Simulation summary

Task: estimate the revTPSS result for CdHg2Zn2S5 (Imm2, #44).
Answer: electron effective mass 0.10 m_e

Q: What does PBE give for ZrTiO4 (zirconium titanate) (Pc, #7) (ε_[100] = +0.75%, uniaxial) (remark: doubtful)?
A: The electron effective mass is 1.83 m_e.